## In5As4Sb [Cm], neutral As vacancy (site 1 of 2), 30-atom cell, from the pure elements
r²SCAN results
formation enthalpy: 2.84 eV

## Fr3As(0001) slab [P6_3/mmc], 17.0 Å thick
PET-MAD-S 1.6 (machine-learned potential) results
E_surf: 0.17 J/m2

## YSc2AlO6 [R3], neutral v_Al, supercell of 40 atoms
GGA-PBEsol results
computed largest spacing between adjacent energy levels near the Fermi level: 4.142 eV
computed energy gap between occupied and unoccupied states: 0.000 eV

## SrAg3Al2 [P6/mmm], In_Ag, 1 of 18 replaced
GGA-PBEsol results
energy of substitution: 0.09 eV